Simulation summary

Crystal	System	Functional	Remark	Result
an SnS-type monolayer of SiTe	relaxed from a polar start	r2SCAN+rVV10	not checked against measurements; another form is lower than the polar one	lattice period along the armchair axis 4.324 Å; zigzag lattice constant 4.071 Å; out-of-plane distance Δz between the two surface atomic planes 2.87 Å; polar cation displacement along the armchair direction 0.353 Å
single-layer SnS-type Sn2SSe with upper Sn/S and lower Sn/Se atoms	structure relaxed starting from a polar configuration	r2SCAN+rVV10	not checked against measurements	lattice period along the armchair axis 4.452 Å; zigzag lattice constant 4.062 Å; out-of-plane distance Δz between the two surface atomic planes 2.95 Å; polar cation displacement along the armchair direction 0.420 Å; 2D in-plane polarisation 333 pC/m; change in electrostatic potential from the vacuum below to the vacuum above 0.006 V